Q: What does MACE-MPA-0 (machine-learned potential) give for AlGaIn2AsN3 (Pm)?
A: The mixing energy relative to In2GaAlN4 and In2GaAlAs4 in the Pm structure is 83.08 meV per atom.